{"compound": "AlBN2", "space_group": "#6", "system": "+2% uniaxial strain along [100]", "method": "HSE06 hybrid DFT", "computed E_g [eV]": 2.74}